Simulation summary

DFT-r2SCAN gives a Mg interstitial defect in sinoite (Si₂ON₂) (remark: the guest may have taken a host atom's site; this charge state isn't settled) a distance between Mg and its nearest neighbor O in the -3 charge state of 1.85 Å and a distance between Mg and its nearest neighbor O in the -4 charge state of 1.86 Å. DFT-r2SCAN gives interstitial Mg in wurtzite BeO in P63mc a distance between Mg and its nearest neighbor O in the +2 charge state of 1.86 Å.